Calculated properties

Li4FeNb3O12 (space group R3); r2SCAN; crystallographic density Dx 4.56 g/cm³; formation energy ΔEcp relative to the most competing phases 41 meV atom⁻¹; cohesive energy Ec 5.67 eV atom⁻¹
Hf8Sc12CsB4S18 (space group Pmm2, No. 25); r2SCAN+rVV10; crystallographic density Dx 5.70 g/cm³; formation energy ΔEcp relative to the most competing phases 39 meV atom⁻¹; cohesive energy Ec 6.15 eV atom⁻¹; Fermi-level density of states 0.40 per eV per atom
CsLiAl2Te2Se2 (space group C2/m); r2SCAN+rVV10; crystallographic density Dx 4.04 g/cm³; formation energy ΔEcp relative to the most competing phases 44 meV atom⁻¹; cohesive energy Ec 3.62 eV atom⁻¹
V7ZnO17 (space group P-1, No. 2); r2SCAN; crystallographic density Dx 3.25 g/cm³; formation energy ΔEcp relative to the most competing phases 22 meV atom⁻¹; cohesive energy Ec 5.77 eV atom⁻¹
Si4B4O7N4H2 (space group Pm, No. 6); r2SCAN; crystallographic density Dx 1.83 g/cm³; formation energy ΔEcp relative to the most competing phases 18 meV atom⁻¹; cohesive energy Ec 6.17 eV atom⁻¹
MgLa2O4 (space group Cmce, No. 64); r2SCAN; crystallographic density Dx 6.32 g/cm³; formation energy ΔEcp relative to the most competing phases 35 meV atom⁻¹; cohesive energy Ec 6.44 eV atom⁻¹
Zn8AgCa7O16 (space group Pmn21, No. 31); r2SCANh; crystallographic density Dx 5.14 g/cm³; formation energy ΔEcp relative to the most competing phases 60 meV atom⁻¹
AgHBrF (space group Cmc21, No. 36); r2SCAN+rVV10; crystallographic density Dx 5.01 g/cm³; formation energy ΔEcp relative to the most competing phases 48 meV atom⁻¹; cohesive energy Ec 2.98 eV atom⁻¹